DFT results

| crystal | space group | case | functional | remark | result | experiment |
|---|---|---|---|---|---|---|
| TlCu7In8S16 | I-4 | - | r²SCANh | - | formation energy -0.64 eV atom⁻¹ | - |
| TiPt<sub>7</sub>(114) surface | I4/mmm, no. 139 | - | DFT-r2SCAN | - | surface energy per unit area 1.80 J/m^2 | - |
| BaMgO<sub>2</sub> | P3<sub>1</sub>21, no. 152 | - | G0W0 with spin-orbit coupling | - | calculated band gap 5.46 eV | - |
| chalcopyrite Ga<sub>0.5</sub>Al<sub>0.5</sub>As | I-42d, no. 122 | - | r²SCAN+rVV10 | - | bulk modulus 76 GPa | - |
| Ag<sub>2</sub>Ga<sub>2</sub>Se<sub>3</sub>S(11-1) surface | C2, no. 5 | - | DFT-r2SCAN | - | surface energy per unit area 0.38 J/m^2 | - |
| TaRhSn | F-43m | (100) surface | DFT-r2SCAN | - | surface energy per unit area 2.31 J/m^2 | - |
| Lu<sub>8</sub>CoGe<sub>3</sub>O<sub>20</sub> | P1, no. 1 | - | DFT-r2SCAN | - | calculated band gap 1.44 eV | - |
| post-perovskite CaRhO<sub>3</sub> | - | - | DFT-r2SCAN | - | elastic shear modulus 85 GPa; Young modulus 219 GPa | - |
| RbLaSiS<sub>4</sub> | Pnma, no. 62 | - | DFT-r2SCAN | or more | m*<sub>e</sub> along the heaviest axis 50 m₀; hole effective mass in the heaviest direction 50 m₀ | - |
| La2AgIn8 | P4/mmm | - | DFT-r2SCAN | - | formation energy -0.45 eV atom⁻¹ | - |
| iron(II) titanate (FeTiO<sub>3</sub>) | Cc, no. 9 | ion: H, by: interstitial, directions: 1 | a search for hops corrected in HSE06 (with a learned potential, which alone relaxed some or all structures) | - | HSE06-calculated migration energy E<sub>m</sub> of H_i along the easiest route 0.471 eV | - |
| PbMnTeO6 | P312 | - | r²SCAN+U | - | mass density 6.57 g/cm^3; energy above the convex hull of competing phases -54 meV atom⁻¹ | PbMnTeO6 (kuranakhite): density 6.7 g/cm³ (X-ray density) |
| Li6Bi2O7 | P21/c | - | DFT-r2SCAN | - | elastic shear modulus 50 GPa; Young modulus 126 GPa | - |
| PbZnB<sub>2</sub>O<sub>5</sub> | C2, no. 5 | - | r²SCAN+rVV10 | - | calculated minimum direct band gap 4.27 eV | - |
| BaGeTeO<sub>6</sub> | P312, no. 149 | - | DFT-HSE06 | - | calculated band gap 5.03 eV | - |
| SrSCl | Immm, no. 71 | - | r²SCAN+U, at the ground state's structure | - | estimated energy of the trivalent cerium 5d state below the bottom of the conduction band 0.52 eV | - |
| CeRhGa(010) surface | Pnma, no. 62 | - | DFT-r2SCAN | - | E<sub>vac</sub> − E<sub>F</sub> 3.25 eV | - |
| ZrCu<sub>2</sub>Si<sub>2</sub>(110) surface | I4/mmm, no. 139 | - | DFT-r2SCAN | - | surface energy per unit area 1.58 J/m^2 | - |
| ErBiO<sub>3</sub> | Ibca, no. 73 | - | DFT-r2SCAN | 4f moments left out | magnetization M 0.00 μB per atom | - |
| CdZn<sub>4</sub>Te<sub>4</sub>Se | Imm2, no. 44 | - | a fit to the RPA's screening (on r²SCAN's bands) | - | inverse range of the dielectric screening 1.17 Å⁻¹ | - |
| Ag<sub>8</sub>In<sub>8</sub>PTe<sub>7</sub>Se<sub>8</sub> | C2, no. 5 | - | HSEsol | - | formation energy -0.39 eV atom⁻¹ | - |
| ordered In<sub>0.75</sub>Al<sub>0.25</sub>As(100) surface | P-43m, no. 215 | - | r²SCAN+rVV10 | - | surface energy per unit area 0.92 J/m^2 | - |
| La<sub>4</sub>Pd<sub>3</sub>Cu | Pmm2, no. 25 | - | DFT (LDA) | - | elastic shear modulus 17 GPa; Young modulus 47 GPa | - |
| LiCuIn<sub>4</sub>(110) surface | I4/mcm, no. 140 | - | DFT-r2SCAN | on the second side of (110), next to Cu and In | final-state energy for H<sub>2</sub> dissociation onto adjacent sites (r2SCAN) 0.04 eV | - |
| Ti<sub>3</sub>V<sub>2</sub>Ge<sub>3</sub> | P6<sub>3</sub>/mcm, no. 193 | - | DFT-r2SCAN | - | bulk modulus 145 GPa | - |
| BaZn<sub>2</sub>O<sub>3</sub> | Immm, no. 71 | - | the study of doping limits (r²SCAN, against HSE06's band edges) | - | CBM energy minus n-type Fermi-level pinning energy 0.27 eV; p-type Fermi level limit above E<sub>v</sub> 0.68 eV; lesser of the p-type doping limit above E<sub>V</sub> and the n-type doping limit below E<sub>C</sub> 0.27 eV | - |
| Pt<sub>6</sub>Si<sub>5</sub> | P2<sub>1</sub>/m, no. 11 | - | r²SCAN+rVV10 | - | bulk modulus 205 GPa | - |
| HgSnSe | Cmme | - | r²SCAN+rVV10 | - | bulk modulus 33 GPa | - |
| NaGa(SO4)2 | C2/m | - | DFT-HSE06 | - | calculated minimum direct band gap 6.92 eV | - |
| FePdSb<sub>6</sub> | C2/m, no. 12 | - | DFT-r2SCAN | - | mass density 7.51 g/cm^3; energy above the convex hull of competing phases -9 meV atom⁻¹; cohesive energy (E<sub>coh</sub>) 3.14 eV atom⁻¹; total DOS at the Fermi energy 0.00 per eV per atom | - |
| Bi2TeS2 | R3m | - | r²SCAN+rVV10 | - | formation energy -0.38 eV atom⁻¹ | - |
| ThTiO<sub>4</sub>(001) surface | I4<sub>1</sub>/a, no. 88 | - | r²SCAN+rVV10 | - | IP 7.06 eV | - |